Computed values

A gain peak (mostly the symmetric C-H stretch of CH3 bonded to Si) in the infrared difference spectrum (after less before, reacting groups only, field normal to the surface, 20 cm-1 line width) of the step SiH3CH3(g) → SiH2CH3* + H* (at the two atoms of one dimer (bare Si and bare Si)) on clean (2 × 1) Si(001) surface (2.4 nm² cell) was studied in r2SCAN+rVV10 (remark: not checked against measurements; this method's intensities are noisy on Si and Ge, and weak ones by twofold or more; the product may have lower forms), where its infrared intensity gained (per cell, as that of one line of the same height) equals 2.0 km/mol. the gas-phase reaction MoBr2 → MoBr + Br was studied in PBE0-D3(BJ), where its bond dissociation enthalpy at 298 K equals 318.0 kJ/mol and its reaction entropy at 298 K and 1 bar equals 110 J/(mol K). Within r2SCAN, an interstitial Ta atom (Ta$_{i}$) in 4H-CSi (net spin 0 μB at charge +1 and 1 μB at charge 0) (remark: a lower electronic state was found; from an extrapolated curve; such barriers missed their lab check, and real ones can be far lower) is found to have a classical capture barrier from the configuration-coordinate curves (electron capture at charge +1) of 0.10 eV. The reaction Zn(HCOO)2* + 2 H* (on O) → Zn vacancy holding 2 H + Zn(HCOO)2(g) at a top Zn atom (originally bonded to 3 O) on wurtzite-type ZnO(10$\bar{1}$0), clean surface (1.34 nm² cell) was studied in HSE06-D3(BJ)//r2SCAN+rVV10 (remark: not checked against measurements; a state may be metastable), where its desorption energy of the etch product equals 3.72 eV. the reaction Al(C2H5)(dmap)* → Al(C2H5)* + dmap* on Al-terminated θ-CuAl2(001) (dmap: 1-dimethylamino-2-propoxide) was studied in harmonic transition-state theory on r2SCAN+rVV10//rev-vdW-DF2 (remark: the same calculation in rev-vdW-DF2 missed its lab check on barriers; DFT didn't follow the whole path), where its log10 of the forward rate constant in s⁻¹ (200 °C) equals 0.1, its log10 of the forward rate constant in s⁻¹ (300 °C) equals 2.3, its log10 of the forward rate constant in s⁻¹ (400 °C) equals 3.9 and its log10 of the backward rate constant in s⁻¹ (300 °C, per site at unit coverages) equals 1.5. An O atom (bonded to 1 H at 1.01 Å, 1 Ga at 1.97 Å and 2 In at 2.17 to 2.42 Å; bonded to the added H; 4.1 Å into the amorphous InGaZnO4 from the interface) at Sn on Ga's site with added H (charge +2; 3.1 Å into the amorphous InGaZnO4 from the interface) in a stack of non-crystalline SiO$_{2}$ layer over a non-crystalline InGaZnO$_{4}$ underlayer was studied in HSE06 ΔSCF (remark: atoms' shifts narrowly missed their lab check; one small model of the interface), where its core-level O 1s binding-energy shift (relative to the same atom without the defect) equals 2.35 eV. Within r2SCAN+rVV10, the reaction H* + H* → H2(g) (recombinative desorption) at two neighbouring atoms of a step's edge (Ge-H and Ge-H) on hydrogen-passivated silicon (001) 2×1 surface having SB steps without rebonded edge atoms (4.73 nm² cell) (remark: not checked against measurements; a state with two lone dangling bonds may have a lower, spin-polarized form; includes a rearrangement after desorption; its electronic state is in doubt) is found to have a desorption energy of the gaseous product of -0.14 eV. Within DD-PBE0 on HSE06 geometries, La on Al's site in alpha-Al2O3 (R-3c) (charge +1, spin 1/2, about C1 symmetry, nucleus: La with 10 O at 2.14 to 3.05 Å, part of the defect, 4.12 Å from the atom with the most spin) (remark: the isotropic part lacks core polarization) is found to have an isotropic ¹³⁹La hyperfine coupling a of 56.8 MHz and an axial ¹³⁹La hyperfine coupling b (A∥ = a + 2b) of 46.3 MHz. Within PBEsol, wurtzite AlN with 8.33% Mg and 8.33% Hf on the cation sublattice ((0001) film at -2% biaxial strain, one quasi-random Al40Mg4Hf4N48 cell) (remark: not checked against measurements) is found to have a longitudinal sound speed along c at open circuit of 9.27 km/s. Within optB88-vdW//rev-vdW-DF2, AlHI2 adsorbed on Mo(110) (remark: the same calculation in rev-vdW-DF2 missed its lab check on binding energies; a bond is so stretched that an adsorbate may be little more than its pieces; some starts fell apart, so it may be short-lived) is found to have a harmonic free energy of adsorption at 10 Pa (200 °C) of -2.70 eV, a harmonic free energy of adsorption at 10 Pa (300 °C) of -2.43 eV and a harmonic free energy of adsorption at 10 Pa (400 °C) of -2.17 eV. Within LDA, (Mg, Hf)-codoped GaN in the rocksalt structure (8.33% and 8.33% of cation sites, respectively) (stress-free, one quasi-random Ga40Mg4Hf4N48 cell) (remark: the same calculation in r2SCAN+rVV10 missed its lab check) is found to have an energy relative to the wurtzite phase of 603.2 meV per formula unit. an isolated pair of neutral Cl and Ca atoms (lowest electronic state found, relative to the separate atoms) was studied in scalar-relativistic MP2 (remark: not checked against measurements; less sure, as one determinant describes the pair poorly), where its interaction energy (0.5 Å apart) equals 793.2 eV. A Cd-on-Si substitution (CdSi) in β-N$_{4}$Si$_{3}$ (net spin 2 μB at charge 0 and 1 μB at charge -1) was studied in DD-r2SCAN + one-dimensional multiphonon theory with HSE06 coupling (remark: the spin is unsure; from an extrapolated curve; near or past the s-wave limit, so it only shows fast capture; such values missed their lab check badly, and real capture can be far faster), where its direct multiphonon capture cross-section at 300 K (hole capture at charge -1) equals 1.3e-13 cm². nonpolar layered hexagonal Al$_{0.67}$Sc$_{0.33}$N in which the layers are held flat, beryllium substitutes for 12.5% of the cations and 4.17% of the nitrogen sites are left empty to compensate (stress-free, one quasi-random Al26Sc16Be6N46 cell) was studied in r2SCAN+rVV10 (remark: not checked against measurements), where its lattice constant a equals 3.405 Å and its lattice constant c equals 4.303 Å. Within rev-vdW-DF2, adsorbed NH$_{3}$ on Ru(0001) is found to have a zero-point energy change on adsorption of 0.1 eV, a net Bader charge on the adsorbate of 0.13 e, a work function change on adsorption (one adsorbate per 1.02 nm²) of -0.84 eV and a highest harmonic wavenumber of the adsorbate of 3427 cm-1. Within r2SCAN-D4/SMD//B3LYP-D4, the aqueous-phase scission of the Si-O linkage by OH⁻ in the Si(CH$_{3}$)$_{2}$(OH)-OSiH$_{3}$ cluster representing an organosilicate low-κ dielectric (3 further explicit waters, etchant at 1 mol/L, associative path) (remark: this method missed its lab check) is found to have a Gibbs energy of the reactant complex relative to the separated reactants (25 °C) of -7.2 kJ/mol, a Gibbs energy of the first transition state relative to the separated reactants (Si-O forms, 25 °C) of 55.5 kJ/mol, a Gibbs energy of the intermediate relative to the separated reactants (adduct, 25 °C) of 48.8 kJ/mol, a Gibbs energy of the second transition state relative to the separated reactants (Si-O breaks, 25 °C) of 55.1 kJ/mol and a Gibbs energy of the product complex relative to the separated reactants (25 °C) of -10.4 kJ/mol. Within harmonic transition-state theory on rev-vdW-DF2, dissociation of adsorbed MoO$_{2}$Cl$_{2}$ into MoOCl$_{2}$* and O* on Si-terminated t-MoSi$_{2}$(112) (tetragonal) (remark: this method missed its lab check on barriers) is found to have a log10 of the forward rate constant in s⁻¹ (200 °C) of 8.9, a log10 of the forward rate constant in s⁻¹ (300 °C) of 9.6, a log10 of the forward rate constant in s⁻¹ (400 °C) of 10.1, a log10 of the backward rate constant in s⁻¹ (300 °C, per site at unit coverages) of 5.8 and a log10 of the reaction probability per collision from the gas (300 °C) of 0.0. A Zn atom (bonded to 4 O; 3.42 Å from the defect) at interstitial H (charge +1; as a hydroxyl; nearest metals Zn at 2.6 Å, In at 2.7 Å, In at 2.8 Å, Ga at 3.2 Å and Ga at 3.2 Å) in InGaZnO$_{4}$ in a low-density amorphous state at 5.53 g/cm³ was studied in LAK on r2SCAN geometries (remark: such values missed their lab check; a learned potential made the glass; includes a lasting rearrangement of the glass), where its quadrupole coupling C_Q of ⁶⁷Zn equals 39.6 MHz. The reaction GeH4 → GeH3* + H* (with the H going to the surface's O) on amorphous HfO$_{2}$ with 6.7 OH/nm² (1.19 nm² cell) was studied in optB88-vdW//r2SCAN+rVV10 (remark: r2SCAN+rVV10 missed its lab check on barriers; one patch of a glass that a learned potential made; other bonds change too), where its activation barrier (from the adsorbed state) equals 0.93 eV and its transition-state energy (relative to the separated reactants) equals 0.49 eV. the gas-phase protolysis WH2Cp2 + HCl → WHCp2Cl + H2 was studied in ωB97M-V//ωB97X-D3(BJ) (remark: this method missed its lab check on transition metals' reaction enthalpies), where its reaction enthalpy at 298 K equals -53.7 kJ/mol, its Gibbs energy of reaction at 100 °C and 1 bar equals -45.2 kJ/mol, its Gibbs energy of reaction at 200 °C and 1 bar equals -43.0 kJ/mol, its Gibbs energy of reaction at 300 °C and 1 bar equals -41.1 kJ/mol and its Gibbs energy of reaction at 400 °C and 1 bar equals -39.3 kJ/mol. A La-on-Ce substitution (LaCe) in ceria (CeO$_{2}$) (with the pure elements as reservoirs) was studied in HSE06 (remark: a hybrid suits this metal reservoir poorly; not checked against measurements), where its formation energy with Fermi level in mid gap equals 2.12 eV, its most stable charge with Fermi level in mid gap equals -1 e, its formation energy with Fermi level at valence band top (charge +3) equals 0.39 eV, its formation energy with Fermi level at valence band top (charge +2) equals 0.86 eV, its formation energy with Fermi level at valence band top (charge +1) equals 1.75 eV and its formation energy with Fermi level at valence band top (charge -1) equals 3.94 eV. Within r2SCAN+rVV10//rev-vdW-DF2, N2H4 adsorbed on Rh(111) precovered with 4.0 Cl per nm² (1.01 nm² cell) (remark: the same calculation in rev-vdW-DF2 missed its lab check on clean surfaces; the slab's lower magnetic state isn't used) is found to have an adsorption energy (negative if bound) of -1.89 eV and a change in adsorption energy from the clean surface (positive if weaker) of -0.13 eV. A Zn atom (bonded to 4 O; 3.58 Å from the defect) at an O vacancy holding one H (charge -1; as H on metal; the missing O was bonded to 3 In and 1 Zn; nearest metals Zn at 1.7 Å, In at 2.1 Å, In at 2.4 Å, In at 2.5 Å and In at 3.5 Å) in a-InGaZnO (In:Ga:Zn = 3:1:2) was studied in HSE06 on r2SCAN geometries (remark: such values missed their lab check; a learned potential made the glass; it may ionize in a larger cell; metals trap two of the electrons, and in HSE06 such forms are almost never as stable as charge +1), where its quadrupole coupling C_Q of ⁶⁷Zn equals -27.0 MHz. Within r2SCAN ΔSCF, an O atom (bonded to 1 B at 1.38 Å and 2 Hf at 2.15 to 2.26 Å; bonded to the added B; 3.5 Å into the amorphous HfO2 from the electrode's outer plane) at interstitial B (2.4 Å into the amorphous HfO2 from the electrode's outer plane) in a stack of TiN(001)/a-HfO$_{2}$/TiN(001) stack with 5.2 extra O atoms per nm² (remark: atoms' shifts narrowly missed their lab check; one small model of the interface; the stack has a lower, rebuilt form; includes a wider rearrangement of the stack; the shift's zero is unsure by a few tenths of an eV) is found to have a core-level O 1s binding-energy shift (relative to the mean line 3 to 5.5 Å from the metal in the amorphous HfO2 without the defect) of 1.42 eV.